DFT results

Compound	Symmetry	System	Functional	Remark	Result
gas-phase ion-pair formation e⁻ + Mg(vinyl)Cl → MgCl⁻ + C2H3⁺ + e⁻	-	-	r2SCAN-D4//ωB97X-D3(BJ)	not checked against measurements	thermochemical threshold energy at 0 K 10.11 eV
Si-terminated C54-TiSi2(111) with one Ti atom 1.8 Å below the surface replaced by Al	-	axis convention a < b < c	BEEF-vdW on rescaled rev-vdW-DF2 geometries	the same calculation in rev-vdW-DF2 missed its lab check on pure metals; the clean surface is partly reconstructed	substitution energy (Al taken from solid Al, Ti returned to solid Ti) 2.52 eV; segregation energy (from the like site 4.7 Å deep, negative if this site is favored) -0.41 eV
wurtzite AlN co-doped with Ca (8.33% of cation sites) and Si (8.33% of cation sites)	-	ε = -1% (biaxial), (0001) film, Al40Ca4Si4N48 SQS supercell, collective wurtzite-to-wurtzite inversion via the layered-hexagonal geometry	r2SCAN+rVV10	-	mean travel of the anions relative to the cations 1.231 Å; effective charge of an anion over its travel -2.96 e
gaseous Ru(CNMe)	-	name: (methyl isocyanide)ruthenium	B2GP-PLYP-D3(BJ)//ωB97X-D3(BJ)	the singlet is spin-contaminated, so the true gap is probably about twice this	electronic energy of the singlet relative to the triplet 0.33 eV
3C polytype of SiC (F-43m) with nitrogen substituting for 3.7% of the silicon at a dopant density of 1.8×10²¹ cm⁻³	-	periodically repeated neutral impurity with 3m point symmetry, at the pure host's r2SCAN lattice constants, SOC not included	LAK on r2SCAN geometries	not checked against measurements	magnetic moment per dopant 1 μB; magnetic moment on N 0.23 μB; magnetic moment on N's neighbors 0.29 μB
molybdenum (Mo)	Im-3m	step edge parallel to [-111] between (211) terraces, single-layer height, without reconstruction	PBEsol	not checked against measurements; not resolved from the numerical error	step-step repulsion coefficient A (in an energy per length of A/w² for terraces of width w) -252 meV Å
the gas-phase dissociation SnMeBr⁺ → SnMe + Br⁺	-	-	ωB97M-V//ωB97X-D3(BJ)	not checked against measurements	dissociation energy at 0 K 6.63 eV
the reaction RuO2* → RuO* + O* on Al-terminated RuAl(100) precovered with 20.5 O per nm²	-	1.07 nm² cell	r2SCAN+rVV10//rev-vdW-DF2	the same calculation in rev-vdW-DF2 missed its lab check on clean surfaces' barriers; the surface itself rearranges; the layer rearranges into a higher form than its reference, and a lower one may exist; an adsorbed state may be short-lived; the layer has a lower arrangement that the search missed; may include a further rebuilding of the surface; no saddle, and the path may rise further	energy of the proposed path's top above the adsorbed reactant 2.15 eV; energy of the proposed path's top above the separately adsorbed products 6.99 eV
aqueous HF + H3PO4 etch step that breaks the Si-O bond of the SiO2 model cluster Si(OH)3-OSi(OH)3	-	associative route in 1 M pre-associated etchant with 3 extra explicit solvent waters	ωB97M-V/SMD//B3LYP-D4	this method missed its lab check	Gibbs energy of the reactant complex relative to the separated reactants (25 °C) 21.5 kJ/mol; Gibbs energy of the first transition state relative to the separated reactants (Si-F forms and H transfer, 25 °C) 59.7 kJ/mol; Gibbs energy of the first intermediate relative to the separated reactants (adduct, 25 °C) 34.1 kJ/mol; Gibbs energy of the second intermediate relative to the separated reactants (adduct, 25 °C) 29.1 kJ/mol; Gibbs energy of the third transition state relative to the separated reactants (Si-O breaks, 25 °C) 35.6 kJ/mol; Gibbs energy of the product complex relative to the separated reactants (25 °C) 4.7 kJ/mol
aluminum nitride (AlN)	P63mc	Ti_Al at the (0001) I2 stacking fault, defect charge of +1	HSE06 on r2SCAN geometries	not checked against measurements	segregation energy (on the site nearest the fault plane, negative if bound, from the side of the polar fault on which the guest's energy is lower) 0.329 eV; segregation energy (on the lowest site near the fault, negative if bound, from the side of the polar fault on which the guest's energy is lower) 0.010 eV
bare In0.5Ga0.5As(110)	-	etch step *InCl2 + Cl2(g) → *InCl2-Cl + Cl (on 1 As and 1 In) (Cl2 splitting its Cl-Cl bond; once the site has reacted with 2 Cl2), 1.46 nm² cell	HSE06-D3(BJ)//r2SCAN+rVV10	not checked against measurements; the alloy is an ordered stand-in	energy of the same dissociation (from the separated reactants to its lowest product found, which may be bonded otherwise than in the equation) -2.70 eV
bond scission of adsorbed SiHOCH3 that gives CH3O* and SiH* on the Si-terminated (10-12) surface of NbSi2	-	-	harmonic transition-state theory on r2SCAN+rVV10//rev-vdW-DF2	the same calculation in rev-vdW-DF2 missed its lab check on barriers; the surface itself rearranges	log10 of the forward rate constant in s⁻¹ (200 °C) 9.7; log10 of the forward rate constant in s⁻¹ (300 °C) 10.2; log10 of the forward rate constant in s⁻¹ (400 °C) 10.5
entrance-channel complex of the gas-phase HfCl4 + c-(OSiH2OSiH2OSiH2) → Hf(OSiH2OSiH2OSiH2Cl)Cl3 reaction	-	singlet; second reactant: a molecular model of a siloxane ring of three Si; surface modeled: silica	PBE0-D3(BJ)//ωB97X-D3(BJ)	not checked against measurements	enthalpy at 298 K relative to the separated reactants -45.1 kJ/mol
Si(100)-(2×1) with H-Si-Si-H surface dimers (one H per dimer atom)	-	reaction HfI4 → HfI3* + I* (opening one of the surface's Si-Si bonds), 1.18 nm² surface unit cell, gas-phase pressure of 10 Pa	transition-state theory on r2SCAN+rVV10	this method missed its lab check on sticking probabilities; a lower path may exist; the product can fall back, so it assumes a further step that takes 1 s; with estimated vibrations	log10 of the net rate per site in s⁻¹, ignoring competing reactions (150 °C) -35.8; log10 of the net rate per site in s⁻¹, ignoring competing reactions (250 °C) -31.8; log10 of the net rate per site in s⁻¹, ignoring competing reactions (350 °C) -29.0; log10 of the net rate per site in s⁻¹, ignoring competing reactions (450 °C) -27.0
H3O⁺-mediated Si–N hydrolysis in the SiN_x cluster model Si(NH2)F2-NH2 in aqueous acid	-	explicit solvation by 3 further H2O, 1 mol dm⁻³ etchant, by an associative mechanism	ωB97M-V/SMD//B3LYP-D4	this method missed its lab check; another path, with a much lower barrier, may be taken instead; ωB97M-V's Si-N barriers are far below those from measured etch rates	gas-phase electronic part of the Gibbs energy barrier at 25 °C 82.1 kJ/mol; continuum solvation part of the Gibbs energy barrier at 25 °C -12.5 kJ/mol; zero-point part of the Gibbs energy barrier at 25 °C -10.0 kJ/mol; thermal enthalpy part of the Gibbs energy barrier at 25 °C 0.7 kJ/mol; entropic (-TΔS) part of the Gibbs energy barrier at 25 °C -1.8 kJ/mol
gaseous Al(C2H5)2(EtCp)	-	10 Pa in N2 carrier gas at 100 Pa	unimolecular rate theory on r2SCAN-D4//PBE0-D3(BJ)	the same calculation in ωB97M-V missed its lab check on main-group rates	log10 of the total one-step unimolecular decomposition rate in s⁻¹ (100 °C) -7.4; log10 of the total one-step unimolecular decomposition rate in s⁻¹ (200 °C) -3.1; log10 of the total one-step unimolecular decomposition rate in s⁻¹ (300 °C) -0.2; log10 of the total one-step unimolecular decomposition rate in s⁻¹ (400 °C) 1.8; temperature at which the total one-step unimolecular decomposition rate reaches 0.01 s⁻¹ 235 °C
InGaZnO4 with an amorphous structure	-	Ga atom (bonded to 4 O; 2.66 Å from the defect) at interstitial H (charge -1; as a hydroxyl; nearest metals In at 2.5 Å, Ga at 2.6 Å, Ga at 2.7 Å, In at 2.8 Å and Ga at 2.9 Å)	HSE06 on r2SCAN geometries	such values missed their lab check; a learned potential made the glass; metals trap two of the electrons, and in HSE06 such forms are almost never as stable as charge +1	quadrupole coupling C_Q of ⁷¹Ga 27.3 MHz
interstitial fluorine in amorphous indium gallium zinc oxide (In:Ga:Zn = 1:3:2)	-	site where it relaxes to a fluoride ion in the -1 charge state, d(F–Zn) = 2.04 Å, d(F–In) = 2.22, 2.23 Å, E_F = E_C, μ_F = ½E(F2)	DD-PBE0	a learned potential made the glass; not checked against measurements; one site in one model	formation energy (charge -1) -4.03 eV
silyl-transfer reaction InF3 + SiH4 → In(SiH3)F2 + HF in the gas phase	-	-	PW6B95-D3(BJ)//ωB97X-D3(BJ)	not checked against measurements	reaction enthalpy at 298 K -25.7 kJ/mol
amorphous In-Ga-Zn oxide (In:Ga:Zn = 1:2:1)	-	In atom (with a share of the trapped electrons; neighbours O at 2.14, 2.17, 2.23 and 2.61 Å; nearest metal Zn at 2.66 Å; 2.4 Å from the defect) at interstitial H (charge -1; as a hydroxyl; nearest metals Ga at 2.3 Å, In at 2.4 Å, Ga at 2.6 Å, Zn at 2.6 Å and In at 2.6 Å)	HSE06 on r2SCAN geometries	such values missed their lab check, which had only other elements; a learned potential made the glass; metals trap two of the electrons, and in HSE06 such forms are almost never as stable as charge +1; includes a lasting rearrangement of the glass	quadrupole coupling C_Q of ¹¹⁵In -392 MHz; field-gradient asymmetry η 0.34
the aqueous cleavage of the In-N bond of [In(OH)3-NH2]⁻ (a cluster model of InN in an alkali) by H2O2 (keeping its O-O bond)	-	3 further explicit waters, etchant at 1 mol/L, a path on which the metal first binds the new group	ωB97M-V/C-PCM//B3LYP-D4	this method missed its lab check; the metal has fewer neighbors than in many solids, so may react far more easily than its film; the metal may hold too few waters; ωB97M-V's barriers on metals are below measured ones	Gibbs energy barrier at 25 °C (largest rise from the reactants or any minimum reached first) 35.0 kJ/mol; log10 of the Eyring rate per bond in s⁻¹ (25 °C, 1 mol/L of etchant) 6.7
the reaction W(CH3)6(g) + Si2H6(g) → WSi2(s) + 3 H2(g) + 6 CH3(g)	-	-	ωB97M(2) with measured sublimation enthalpies and rev-vdW-DF2's formation energy of the solid	the same calculation in ωB97M-V missed its lab check	reaction enthalpy at 298 K 5.34 eV
gas-phase reaction cyclo[C(CCH)CHCHCHCHCH] → cyclo[C(CCH)CHCHCCHCH] + H	-	-	a collision-limit estimate on ωB97M(2)//PBE0-D3(BJ) with Lindemann falloff	not checked against measurements	log10 of an upper bound on the rate constant in s⁻¹ (300 °C, in 100 Pa of N2) -26.5
bare Ru(0001) versus amorphous Si2N2O with 1.7 NH2, 3.4 OH and 3.4 NH per nm²	-	initial uptake of RuO4 with no inhibitor, precursor pressure at the surface 10 Pa	transition-state theory on optB88-vdW//r2SCAN+rVV10 (no better than guessing on published processes)	r2SCAN+rVV10 missed its lab check on sticking probabilities; first steps on ideal surfaces, not a film's selectivity; one patch of a glass that a learned potential made; the limits are for a further step that takes 1 s or no time; the slab has a lower form; this approach missed its lab check on selectivity; uptake on Ru(0001) may be too high	lower limit of log10 of the uptake rate on Ru(0001) over that on Si2N2O (150 °C) 8.8; lower limit of log10 of the uptake rate on Ru(0001) over that on Si2N2O (250 °C) 7.8; lower limit of log10 of the uptake rate on Ru(0001) over that on Si2N2O (350 °C) 7.1; upper limit of log10 of the uptake rate on Ru(0001) over that on Si2N2O (150 °C) 19.3; upper limit of log10 of the uptake rate on Ru(0001) over that on Si2N2O (250 °C) 18.9; upper limit of log10 of the uptake rate on Ru(0001) over that on Si2N2O (350 °C) 18.6
conversion of Rh(CH2CHCH2)3(g) + 9 O2(g) into elemental Rh(s) + 9 CO2(g) + 15/2 H2(g)	-	-	CCSD(T) with measured sublimation enthalpies	-	reaction enthalpy at 298 K -39.39 eV
a-SiO2 with a surface OH coverage of 4.1 per nm²	-	reaction Mo(CO)6 → Mo(CO)5* + CO at a full inhibitor layer of HCOOH (bound by HCOOH + OH* → CHO2* + H2O; 4.1 per nm²), surface cell area 1.45 nm²	r2SCAN+rVV10	not checked against measurements; an unconfirmed saddle; one patch of a glass that a learned potential made; the slab has a lower form	transition-state energy (relative to the separated reactants) 0.90 eV; activation barrier (from the adsorbed state) 1.45 eV; shift of the transition-state energy by the inhibitor (inhibited less uninhibited surface, each at its best site) 0.53 eV
tantalum mononitride (TaN)	P-6m2	isolated [10-10] nanowire with a diameter of 1.23 nm, made, 56 atoms/cell, cell formula Ta28N28, 300 K, I ∥ wire axis	PBEsol on rescaled r2SCAN geometries	not checked against measurements; the k-mesh may miscount a channel	ballistic conductance 2.78 G₀; ballistic conductance per cross-sectional area 0.183 ×10¹⁵ S/m²; ratio to the bulk's ballistic conductance per area 3.96; ratio to the bulk's conductivity (at the same constant relaxation time) 1.14; share of the ballistic conductance in the majority spin channel 60 %
electron-induced heterolytic cleavage of gas-phase NbO into the Nb cation and the O anion	-	-	ωB97M-V//ωB97X-D3(BJ)	not checked against measurements; unsure, as CCSD(T) disagrees; an atom's spin-orbit lowering may be too small	thermochemical threshold energy at 0 K 12.49 eV
polar orthorhombic zirconium oxide	-	erbium-for-zirconium substitution	r2SCAN	-	Bader charge of the Er atom (defect charge +1) 2.19 e; Bader charge of the Er atom (defect charge -1) 2.21 e
an extra Cu atom in organosilicate glass (SiCOH) with two methyl groups to three Si	-	charge 0, mean over cells	HSE06 on r2SCAN geometries	not checked against measurements; the glass is a bond-switching model; charge or spin leaves the guest in some cells; a lower path may be missing	barrier to migrate 10 Å from its lowest site 1.21 eV
gaseous GeMe(SiH3)	-	name: methyl(silyl)germanium	binary-encounter-Bethe (BEB) theory on Hartree-Fock orbitals with an ωB97M-V threshold	not checked against measurements	total electron-impact ionization cross section at 10 eV 0.617 Å²; total electron-impact ionization cross section at 12 eV 1.48 Å²; total electron-impact ionization cross section at 15 eV 3.05 Å²; total electron-impact ionization cross section at 20 eV 5.89 Å²; total electron-impact ionization cross section at 30 eV 9.49 Å²; total electron-impact ionization cross section at 50 eV 11.6 Å²
amorphous In-Ga-Zn oxide (In:Ga:Zn = 5:1:3)	-	In atom (neighbours O at 2.04, 2.07, 2.11, 2.17 and 2.56 Å; nearest metal Ga at 3.22 Å; 2.47 Å from the defect) at an O vacancy (charge +2; the missing O was bonded to 3 In; nearest metals In at 2.1 Å, In at 2.4 Å, In at 2.5 Å, Ga at 3.1 Å and Zn at 3.5 Å)	r2SCAN	such values missed their lab check, which had only other elements; a learned potential made the glass	quadrupole coupling C_Q of ¹¹⁵In 302 MHz; field-gradient asymmetry η 0.31